## F on N's site with added H near the interface of Al2O3 on GaN(0001), Al2O3/GaN interface 1, gallium-polar (0001) orientation of the GaN, 4.7 Å into the GaN
TASK results
remark: one site in one model; a metastable level in HSE06; its depth differs with its charge; the same calculation in HSE06 missed its lab check
thermodynamic charge-state transition energy (+3/+2) from the valence band top of GaN: 2.37 eV

## N vacancy close to the GaN(1-100)/Si3N4 interface, layer: amorphous Si3N4, distance from interface 2: 2.5 Å, bonded atoms: 3 Si
HSE results
remark: one site in one model; not converged with the cell's size; this method missed its lab check
thermodynamic charge-state transition energy (+3/+1) from the valence band top of GaN: 1.15 eV
(+3/+1) charge transition level below the CBM of GaN: 2.06 eV
defect level (+3/+1) above E_V of a-Si3N4: 0.18 eV
(+3/+1) charge transition level below the CBM of amorphous Si3N4: 4.26 eV

## vacancy on the Ga site near the interface of HfO2 and GaN (0001), 0.9 Å into GaN from interface 1, Ga-polarity (0001) face of GaN touching HfO2, 3 bonds to N and 1 to O
TASK results
remark: one site in one model; a metastable level in HSE06; includes a wider rearrangement of the stack; the same calculation in HSE06 missed its lab check
thermodynamic charge-state transition energy (0/-1) from the valence band top of GaN: 0.46 eV